Computed values

the Er3Pt2 (10-11) surface (R-3) was studied in r2SCAN, where its work function equals 3.20 eV.
the Ni3As (111) surface (Pm-3m) (treated as non-magnetic) was studied in PBE, where its work function equals 4.65 eV.
the RbPt2Ge2 (001) surface (Fmmm) was studied in PBE, where its work function equals 1.38 eV.
Within r2SCAN, the (111) surface of B33 ZrNi (Cmcm) (no spin) is found to have a work function of 3.85 eV.
Within r2SCAN, the RhPtGe (001) surface (Pnma) is found to have a work function of 5.09 eV.
The (100) surface of La2Ru2Al (Immm) was studied in r2SCAN, where its work function equals 2.28 eV.
the Ir2BeAl (100) surface (Fm-3m) was studied in r2SCAN, where its work function equals 4.46 eV.
Within r²SCAN+rVV10, the hexagonal PtPb (21-30) surface is found to have a work function of 4.37 eV.
The (10-10) surface of Ra3ScPo2S3 (P63/mcm) was studied in r²SCAN+rVV10, where its work function equals 1.80 eV.
the LaRhSi (100) surface (P213) was studied in r²SCAN+rVV10, where its work function equals 3.34 eV.
Within r²SCAN+rVV10, the (211) surface of B2 ZrPd (Pm-3m) is found to have a work function of 3.77 eV.
the BaP (210) surface (Fm-3m) was studied in r²SCAN+rVV10, where its work function equals 3.20 eV.
Within r2SCAN, the (11-20) surface of Zr3Mo2Ga3B (P63/mcm) is found to have a work function of 4.14 eV.
the NiPtSi (112) surface (Pnma) (treated as non-magnetic) was studied in r2SCAN, where its work function equals 5.09 eV.
The (100) surface of Sc3Zr (I4/mmm) was studied in PBE, where its work function equals 3.03 eV.
Within r2SCAN, the Ca2PrMg4Ge4 (011) surface (Immm) is found to have a work function of 2.36 eV.
The (100) surface of Ca2Pd2Cd (P4/mbm) (another cut) was studied in r²SCAN+rVV10, where its work function equals 3.52 eV.
the RaBaPd2P2 (10-1) surface (P21) was studied in r2SCAN, where its work function equals 1.91 eV.
Within r²SCAN+rVV10, the Hf2N2Te (001) surface (I4/mmm) is found to have a work function of 4.86 eV.
The (100) surface of Ba2Pd2In (C2/c) was studied in r2SCAN, where its work function equals 2.19 eV.
The (211) surface of RhH (Fm-3m) was studied in r2SCAN, where its work function equals 5.48 eV.
Within r2SCAN, the SrNi12B6 (12-32) surface (R-3m) (treated as non-magnetic) is found to have a work function of 4.15 eV.
Within r²SCAN+rVV10, the LiRu2Al3 (100) surface (Cmmm) is found to have a work function of 4.45 eV.
Within PBE, the Pd2ZnH2 (101) surface (I4/mmm) is found to have a work function of 5.11 eV.
The (110) surface of YAu2 (I4/mmm) was studied in r²SCAN+rVV10, where its work function equals 3.83 eV.
Within PBE, the (111) surface of α-Sn (Fd-3m) is found to have a work function of 4.34 eV. When Sn (A5, I41/amd) is measured, the work function is 4.31 eV (photoelectric).
the LaThB2C2 (011) surface (P2/m) was studied in r2SCAN, where its work function equals 2.41 eV.
the NbAs2 (20-1) surface (C2/m) was studied in r2SCAN, where its work function equals 4.99 eV.
Within r2SCAN, the (10-11) surface of ThAu2 (P6/mmm) is found to have a work function of 3.54 eV.
Within r²SCAN+rVV10, the (001) surface of NiSe2 (P-3m1) (no spin) is found to have a work function of 5.26 eV.
Within r²SCAN+rVV10, the NiBi3 (001) surface (Pnma) (treated as non-magnetic) is found to have a work function of 3.87 eV.
the ZrIr5AuAl3 (113) surface (P4/mmm) was studied in r2SCAN, where its work function equals 4.61 eV.